Simulation summary

* BaCa2MgSe4 (space group Cmcm), I substituting for Se (next to 4 Ca), 1 in 16: r2SCAN+SOC (remark: doubtful: it includes the strain energy of another functional's geometry) substitution energy 1.40 eV
* rhombohedral Sc4PdNi3 (space group R-3m), Ag_Pd, 1 in 4: HSE substitution energy 1.71 eV
* rhombohedral Rb2KAu3Bi2 (space group R-3m), Se_Bi, 1 in 8: PET-OMat-S (machine-learned potential) substitution energy -0.85 eV
* cubic K3ReH6 (space group Fm-3m), Sr_K (6-fold site), 1 in 12: BLYP (remark: doubtful: it includes the strain energy of another functional's geometry) substitution energy -0.62 eV
* PtBi2Se (space group R-3m), Te substituting for Se, 1 in 7: r2SCAN+SOC (remark: doubtful: it includes the strain energy of another functional's geometry) substitution energy 0.29 eV
* trigonal VW4CN4 (space group P3m1), P_N (site 4 of 4), 1 in 16: r²SCAN substitution energy 1.33 eV
* orthorhombic Cu3AsS2Se2 (space group Fmm2), P_As, 1 in 4: HSE (remark: doubtful: it includes the strain energy of another functional's geometry) substitution energy -0.50 eV
* rhombohedral CoPdGe2Si2 (space group R3m), Al_Si (4-fold site), 1 in 8: SG4 (remark: doubtful: it includes the strain energy of another functional's geometry) substitution energy -0.37 eV